DFT results

formula & case & method & remark & shortest Ru-Al distance from the solute [Å] & shortest Ru-Cu distance from the solute [Å] & shortest Ru-Ti distance from the solute [Å] & Bader charge of the Ru solute [e] & Voronoi volume of the Ru solute [Å³] \\
\hline
Ru in place of Cu at the θ-CuAl2(001) (Al-terminated)/TiN(001) coincidence interface & most stable site, solute coverage 1 atom per 0.72 nm², 1:4 coincidence cell, 0° rotation, TiN strained 0.3% and 0.3% & DFT-r2SCAN & an idealized interface, with no sites tried inside the TiN & 2.44 & 2.59 & 3.28 & -4.57 & 12.8 \\